First-principles data

compound  case  functional  remark  minimum incident He ion energy to reach the recoil threshold [eV]  minimum incident Ne ion energy to reach the recoil threshold [eV]  minimum incident Ar ion energy to reach the recoil threshold [eV]  minimum incident Kr ion energy to reach the recoil threshold [eV]  minimum incident Xe ion energy to reach the recoil threshold [eV]  critical electron-beam energy for recoil ejection [keV]
H-terminated Si(100)-(2×1) (one H per dimer atom)  recoil ejection of H from the surface, outermost H atom held by 1 H-Si bond to the surface, recoil direction 50° from the outward normal with random open azimuth, 1.18 nm² cell, 0 K  r²SCAN molecular dynamics  this method missed its lab check on differences between elements' cohesive energies; a weaker kick sends it skimming sideways, and might free it in the end; from the kinematics of one elastic head-on hit from behind, so not a sputtering threshold  7.14  25.3  47.8  97.7  152  2.11